[PET-OMat-S (machine-learned potential)] C2GeSi5 in Pmm2, no. 25: volume = 15 Å³/atom